First-principles data

crystal  symmetry  theory  n-type doping limit below the conduction-band bottom [eV]  p-type doping limit above the valence-band top [eV]  lower doping limit [eV]
defect chalcopyrite CdGa2Se4  I-4  the study of doping limits (r2SCAN+rVV10, against HSE06's band edges)  0.22  0.61  0.22